Computed values

adsorbate-free buckled-dimer Si(100)-p(2×2) surface, one impact of a neutral 50 eV Ar atom, incident at 75° from the normal, on a line that passes 1.56 Å from Si at the top and 1.55 Å from Si 0.7 Å below the top, slab at 0 K; RPBE on r2SCAN geometries (remark: not checked against measurements; one trajectory, not a mean; too near zero to tell its sign); reaction energy for initial slab + free projectile → relaxed slab + outgoing species at rest 0.36 eV